GGA-PBEsol gives the (100) surface plane of PdZrAs2 (P4/nmm) (film thickness 13.5 Å) a workfunction of 4.53 eV.